First-principles data

* Al2GaP2As (space group Imm2): PBE+D2 (remark: doubtful: it includes the strain energy of another functional's geometry) ΔH_f -0.5 eV/atom
* BiSbTe₃, 2D slab, bilayer, 180° twist, Te above subsurface Te: HSEsol calculated minimum direct band gap 0.784 eV
* HfSSe, 2D slab, two monolayers in the same orientation, sulfur above hafnium: PBE0@PBE calculated band gap 2.0 eV
* trigonal CdMgZn₂Se₂S₂ (space group P3m1, #156), 4/4 SL: PBEsol electron effective mass 0.13 m₀
* monoclinic Mo₂SSe₂Te (space group Pm, #6): rev-vdW-DF2 cell volume per atom 21 Å³/atom
* PdCoSi2 (space group Pmmn): PBEsol N(E) within ~0.4 eV of E_F 0.401 states/eV per atom, spin polarization around the Fermi energy -25.83 %, largest on-site spin moment 0.374 Bohr magnetons
* AlInB2Sb4 (space group P-4m2), 1 + 1 superlattice: r2SCAN+D3(BJ) (remark: doubtful: it includes the strain energy of another functional's geometry) ΔH_f 0.3 eV/atom
* CoNiCu2 (space group P2/m), 1 + 1 superlattice: MACE-MPA-0 (machine-learned potential) Voigt–Reuss–Hill shear modulus 64.76 GPa, Hill-averaged Young's modulus 171.7 GPa
* tetragonal LaGdGe₂Sn₂ (space group I-4m2, #119), 1/1 SL: PBE cell volume per atom 27 Å³/atom
* orthorhombic Li₂AgAuPd₂O₄ (space group Pmm2, #25), 2/2 SL: PBE (remark: doubtful: the gap is so narrow that the bands may be inverted) harmonic mean of the directional hole effective masses 0.477 m₀
* Ru4CuNi (space group P-3m1), 1 + 1 superlattice: r2SCAN N(E) within ~0.4 eV of E_F 1.128 states/eV per atom
* PbI2, sheet: r2SCAN+D3(BJ) a-axis length 4.581 Å, nearest-neighbor distance averaged over all atoms 3.246 Å, out-of-plane distance between the outermost atoms 3.765 Å
* BaSrO4 (space group Pmmn), 2 + 2 superlattice: r2SCAN electron effective mass 0.59 m₀
* MoWS3Se (space group P3m1), 2 + 2 superlattice: GFN1-xTB (tight binding) harmonic mean of the directional hole effective masses 0.794 m₀
* Bi₂Te₃ (bismuth telluride), 2D slab, parallel-stacked bilayer, Te on top of Te: PBE+D3(BJ) ionization potential (IP) 5.1 eV
* orthorhombic Sb₂SSeI₂ (space group Pmn2₁, #31): PET-MAD-S 1.6+D3(BJ) (machine-learned potential) ΔH_f -0.5 eV/atom
* orthorhombic FePtNi₂ (space group Pmm2, #25): LAK (remark: doubtful: it includes the strain energy of another functional's geometry) ΔH_f -0.2 eV/atom
* orthorhombic Mg₂Zn₂S₃Te (space group Pmm2, #25): PET-MAD-S 1.6+D3(BJ) (machine-learned potential) K_0 61 GPa
* trigonal Ga₂NP (space group P3m1, #156): PET-MAD-S 1.6 (machine-learned potential) ΔH_f -0.3 eV/atom
* CrSe₂ (chromium diselenide), 2D slab: r2SCAN+rVV10 work function Φ 6.0 eV
* orthorhombic InAl₂PAs₂ (space group Imm2, #44): PET-OMAD-S (machine-learned potential) ΔH_f -0.4 eV/atom
* tetragonal TiCuNiAl (space group P4mm, #99): PBE ΔH_f -0.4 eV/atom
* ZrTaSi2 (space group Pmn21): PBE ΔH_f -0.7 eV/atom
* Si3Ge3Sn2 (space group Pc), 2 + 2 superlattice: MACE-MPA-0 (machine-learned potential) Voigt–Reuss–Hill shear modulus 31.24 GPa, Hill-averaged Young's modulus 80.59 GPa, Poisson's ratio (Voigt–Reuss–Hill average) 0.290, H_V (empirical estimate) 4.718 GPa, longitudinal sound velocity v_l (polycrystalline) 4.859 km/s, transverse wave speed c_T in a polycrystalline solid 2.644 km/s
* tetragonal SrZnNF (space group P4/nmm, #129): PET-MAD-S 1.6 (machine-learned potential) ΔH_f -1.8 eV/atom
* trigonal Hf₂S₂TeSe (space group P3m1, #156), 1/1 SL: LDA cell volume per atom 23 Å³/atom
* rhombohedral ScYInGaN₄ (space group R-3m, #166), 2/2 SL: PBEsol volumetric mass density 6.563 g/cm^3, nearest-neighbor distance averaged over all atoms 2.251 Å, a-axis length 3.243 Å, c 62.41 Å, avg. distance from In to its 6 NNs 2.322 Å, avg. distance from Y to its 6 NNs 2.350 Å
* monoclinic Ge₄S₂TeSe (space group Pm, #6), 3/3 SL: LDA (remark: doubtful: it includes the strain energy of another functional's geometry) ΔH_f -0.2 eV/atom
* tetragonal AgPb (space group P4/mmm, #123), 1/1 SL: LDA cell volume per atom 22 Å³/atom
* GaTe (gallium telluride), 2D slab, 2L, θ = 180°, Te-over-hollow registry: HSEsol ionization potential (IP) 5.2 eV
* monoclinic MnCoAs₂P₂ (space group P2, #3), 2/2 SL: SevenNet-0 (machine-learned potential) (remark: doubtful: it relaxed to a cell whose proportions differ from the given one's by over 8%) ΔH_f -0.5 eV/atom
* Zn2AsBr, sheet, two layers, turned 180°, Br over Br: HSEsol calculated band gap 0.5 eV